First-principles data

When the (100) BaMnCoAs<sub>2</sub> surface (space group I-4m2, No. 119) (t<sub>film</sub> = 8.0 Å) is calculated with PBE (remark: doubtful), the magnetization M is 0.50 μ_B/atom.

When the (010) surface of FeB-type TiSi (space group Pnma) (7.2 Å film) is calculated with LDA, the surface energy σ is 2.30 J m-2.

When a 2D form of AlCl3 (space group C2/m) (1 layer) is calculated with rev-vdW-DF2, the computed smallest direct gap is 5.527 eV.

We ran PBE+D3(BJ) on iodine replacing tellurium (ITe) in HfSiTe (space group P4/nmm, No. 129) (on 1 of 8 sublattice sites) and found that its electronic density of states near the Fermi level (within about 0.4 eV) is 0.236 states/eV per atom.

When the (11-20) surface of RbLaO2 (space group R-3m) (3.8 Å film) is calculated with PBE, the E<sub>vac</sub> − E<sub>VBM</sub> is 3.35 eV.

When Sn substituting for In (site 1 of 4) in In (space group I-43m) (1 in 29) is calculated with PBE (remark: doubtful), the electronic density of states near the Fermi level (within about 0.4 eV) is 0.461 states/eV per atom.

We ran PBEsol on the (11-20) In<sub>2</sub>GaPAs<sub>2</sub> surface (space group P3m1, No. 156) (t<sub>film</sub> = 8.3 Å) and found that its surface energy σ is 0.59 J m-2.

When a (100) slab of HfO<sub>2</sub> (roughly 9 angstroms thick) is calculated with PBEsol, the electron affinity (EA) is 1.84 eV.

We ran r2SCAN on the (001) surface of galena (PbS) (space group Fm-3m) (11.9 Å film) and found that its surface energy σ is 0.17 J m-2.

When the (10-10) C14 Laves phase Mg<sub>2</sub>Cu<sub>3</sub>Si surface (t<sub>film</sub> = 12.9 Å) is calculated with r2SCAN, the surface energy σ is 1.36 J m-2.

When boron replacing carbon (BC) (site 1 of 3) in Nb<sub>4</sub>RuAlC<sub>2</sub> (space group P-3m1, No. 164) (x_B = 8.33%) is calculated with PBE, the electronic density of states near the Fermi level (within about 0.4 eV) is 0.504 states/eV per atom.

We ran PBE on the (0001) surface of corundum-type In2O3 (space group R-3c) (12.3 Å film) and found that its average nearest-neighbour interatomic distance is 2.106 Å, its slab thickness d between the centres of the outermost atoms is 10.12 Å and its shortest interatomic distance is 2.003 Å.

We ran revTPSS on Ga substituting for Pb in PbSnSTe (space group R3m) (25% Ga) (remark: doubtful: the moment doesn't fit the electron count, so bands are partly filled on this k-mesh) and found that its total spin moment per cell is 0.545 Bohr magnetons and its maximum site-projected spin moment is 0.128 Bohr magnetons.

We ran r2SCAN on the (010) AlGa<sub>2</sub>As<sub>3</sub> surface (space group Cmc2<sub>1</sub>, No. 36) (t<sub>film</sub> = 10.4 Å) and found that its electron affinity (EA) is 3.76 eV.

When TiTaO<sub>4</sub> (space group P2<sub>1</sub>/c, No. 14) is calculated with r2SCAN+D3(BJ)-ATM (remark: doubtful: it includes the strain energy of another functional's geometry), the heat of formation is -3.15 eV per atom.

When the (101) FeSn<sub>2</sub> surface (space group I4/mcm, No. 140) (t<sub>film</sub> = 6.1 Å) is calculated with LDA (remark: not the ground state; doubtful: it includes the strain energy of another functional's geometry), the surface energy σ is 1.16 J m-2.